Calculations on CaMn2OsO6 (space group P1, No. 1) with r2SCAN meta-GGA yield a magnetic moment of 0.60 μB per atom.
With DFT (PBE), we obtain for Na3MoO3F3 (space group R3, No. 146) a magnetic moment of 0.00 μB per atom.
Calculations on BaCuFeF7 (space group Cc, No. 9) with r2SCAN meta-GGA yield a magnetic moment of 0.00 μB per atom.
Calculations on Ba2TeCl3 (space group P-1) with r2SCAN+rVV10 yield a magnetic moment of 0.00 μB per atom.
With HSEsol, we obtain for K2Se2 (dipotassium diselenide) (space group P-62m, No. 189) a magnetic moment of 0.00 μB per atom.
Calculations on Mn9Be5Si13 (space group I4mm) with DFT (PBEsol) yield a magnetic moment of 0.00 μB per atom.
Calculations on Rb3PdH3 (space group P4/mmm, No. 123) with DFT (PBE) yield a magnetic moment of 0.00 μB per atom.
With r2SCAN meta-GGA, we obtain for BeGeN2 (space group Pca21) a magnetic moment of 0.00 μB per atom.
Calculations on NaYS2 (sodium yttrium sulfide) (space group R-3m, No. 166) with r2SCAN meta-GGA yield a magnetic moment of 0.00 μB per atom.
With r2SCAN+D3, we obtain for NaOH (caustic soda) (space group P4mm, No. 99) a magnetic moment of 0.00 μB per atom.
With r2SCAN meta-GGA, we obtain for CeMg3Al3C3 (space group R-3m, No. 166) a magnetic moment of 0.00 μB per atom.
With r2SCAN meta-GGA, we obtain for Ra2MgMoO6 (space group P63mc) a magnetic moment of 0.00 μB per atom.
Calculations on NaBaSb (space group P6_3/mmc, No. 194) with HSEsol yield a magnetic moment of 0.00 μB per atom.
With HSE06 hybrid DFT, we obtain for Ba4Lu2Hf4O15 (space group P2_1, No. 4) a magnetic moment of 0.00 μB per atom.
Calculations on HfCo2OsB2 (space group P6/mmm, No. 191) with r2SCAN meta-GGA yield a magnetic moment of 0.00 μB per atom.
With r2SCAN meta-GGA, we obtain for Lu4In2O (space group I4/mmm, No. 139) a magnetic moment of 0.00 μB per atom.